Computed values

formula & symmetry & method & remark & result \\
\hline
Zn3WN4 & I-42m & DFT (LDA) & doubtful: it includes the strain energy of another functional's geometry & E_form -0.53 eV atom⁻¹ \\
AsPO4 & Cmcm & hybrid DFT (HSE06) & - & E_form -1.78 eV atom⁻¹ \\
CuHg2GaTe2S2 & P1 & GAM & - & E_form -0.16 eV atom⁻¹ \\
W4Mo5 & P-3m1 & PET-MAD-S 1.6 (machine-learned potential) & - & C44 98.74 GPa; Hill-averaged Poisson ratio 0.297; longitudinal sound speed in the polycrystalline material 4.931 km/s; polycrystalline shear wave velocity 2.649 km/s; elastic-constant Debye temperature T_D 350.2 K \\